First-principles data

the gas-phase protolysis Rh(Me-amd)(CO)2 + HCl → RhCl(CO)2 + HMe-amd, HMe-amd: N,N'-dimethylacetamidine, Me-amd: N,N'-dimethylacetamidinate
functional: PBE0-D3(BJ)//ωB97X-D3(BJ)
remark: the same calculation in ωB97M-V missed its lab check on transition metals' reaction enthalpies
298 K reaction enthalpy: 44.2 kJ mol⁻¹